Calculated properties

SrZnO2 (No. 62), (010) surface, 8.3 Å film / hybrid DFT (HSE06) / surface energy: 1.41 J m-2
IrPtSi (No. 216), (110) surface, 8.0 Å film / HISS+SOC (remark: doubtful: it includes the strain energy of another functional's geometry) / surface energy: 2.40 J m-2
Cd2Zn3S4Se (Imm2), (100) surface, 5.9 Å film / hybrid DFT (HSE06) / surface energy: 0.44 J m-2
Mg2Ga (No. 155), (10-10) surface, 6.2 Å film / hybrid DFT (HSE06) (remark: doubtful: it includes the strain energy of another functional's geometry) / surface energy: 0.71 J m-2
WMo2Cr (No. 99), (110) surface, 6.5 Å film / r²SCAN+rVV10 / surface energy: 3.55 J m-2
BaCeN2 (No. 194), (11-20) surface, 7.3 Å film / DFT (PBEsol) / surface energy: 0.72 J m-2
half-Heusler HfRhAs (No. 216), (110) surface, 8.5 Å film / DFT (PBEsol) / surface energy: 1.92 J m-2
ScAgGa (P63/mmc), (11-20) surface, 8.9 Å film / GAM (remark: doubtful: it includes the strain energy of another functional's geometry) / surface energy: 1.14 J m-2
La3Ni7Cu2 (No. 12), (100) surface, 4.1 Å film / r²SCAN+rVV10 / surface energy: 1.56 J m-2
PtAg5 (No. 123), (110) surface, 8.0 Å film / rev-vdW-DF2 (remark: doubtful: it includes the strain energy of another functional's geometry) / surface energy: 1.26 J m-2
Ta2NbW3Mo6 (No. 71), (001) surface, 6.7 Å film / HSEsol (remark: doubtful: it includes the strain energy of another functional's geometry) / surface energy: 3.68 J m-2
Co2Pt (No. 12), (100) surface, 3.9 Å film / DFT (r2SCAN) / surface energy: 2.26 J m-2
ZrPdAg (No. 194), (11-20) surface, 9.4 Å film / EAM (force field) / surface energy: 1.36 J m-2
Ti3Ru (No. 225), (110) surface, 11.0 Å film / DFT (PBEsol) / surface energy: 2.10 J m-2
Ta2Mo9 (No. 2), (100) surface, 15.5 Å film / HISS+SOC (remark: doubtful: it includes the strain energy of another functional's geometry) / surface energy: 3.92 J m-2
Zr8N2O3 (No. 12), (110) surface, 11.0 Å film / hybrid DFT (HSE06) (remark: doubtful: it includes the strain energy of another functional's geometry) / surface energy: 2.09 J m-2
MgPbSnSe3 (No. 156), (11-20) surface, 4.1 Å film / DFT (PBEsol) / surface energy: 0.24 J m-2
Sc5ZrRh6 (No. 65), (010) surface, 6.7 Å film / DFT (PBEsol) / surface energy: 1.75 J m-2
Sr2NiO3Cl (No. 129), (100) surface, 7.6 Å film / MACE-MPA-0 (machine-learned potential) / surface energy: 0.67 J m-2
ZnTe (No. 186), (10-10) surface, 3.7 Å film / DFT (r2SCAN) / surface energy: 0.26 J m-2 [observed: ZnTe (F-43m): surface energy 0.56 J/m² ((110) face, fracture energy, fracture experiments)]
Au2Zn3 (No. 164), (10-10) surface, 11.1 Å film / PET-MAD-S 1.6 (machine-learned potential) / surface energy: 1.15 J m-2
HgZn4Te5 (No. 44), (100) surface, 8.7 Å film / hybrid DFT (HSE06) / surface energy: 0.23 J m-2
Mo2Ni (I4/mcm), (101) surface, 3.7 Å film / DFT-LDA (remark: doubtful: it includes the strain energy of another functional's geometry) / surface energy: 3.01 J m-2
RuRhTe4 (No. 14), (001) surface, 12.8 Å film / hybrid DFT (HSE06) (remark: doubtful: it includes the strain energy of another functional's geometry) / surface energy: 0.60 J m-2
YRh2As2 (P4/nmm), (100) surface, 8.3 Å film / AM05 (remark: doubtful: it includes the strain energy of another functional's geometry) / surface energy: 1.18 J m-2
SrGa5 (P6/mmm), (11-20) surface, 6.8 Å film / DFT (r2SCAN) / surface energy: 0.58 J m-2
Cu2CdSiS2Te2 (No. 42), (110) surface, 5.8 Å film / PET-OMat-S (machine-learned potential) / surface energy: 0.23 J m-2
V2CoNiSi2 (R-3m), (11-20) surface, 7.6 Å film / DFT (PBEsol) / surface energy: 2.02 J m-2
LaAuO (No. 129), (101) surface, 14.1 Å film / MS-PBEl (remark: doubtful: it includes the strain energy of another functional's geometry) / surface energy: 0.52 J m-2
InAl3N2As2 (No. 156), (11-20) surface, 7.3 Å film / hybrid DFT (HSE06) (remark: doubtful: it includes the strain energy of another functional's geometry) / surface energy: 0.36 J m-2
Ir (No. 166), (0001) surface, 13.3 Å film / hybrid DFT (HSE06) (remark: doubtful: it includes the strain energy of another functional's geometry) / surface energy: 2.38 J m-2
Sr2GeNAs (No. 11), (010) surface, 5.9 Å film / DFT-LDA (remark: doubtful: it includes the strain energy of another functional's geometry) / surface energy: 0.76 J m-2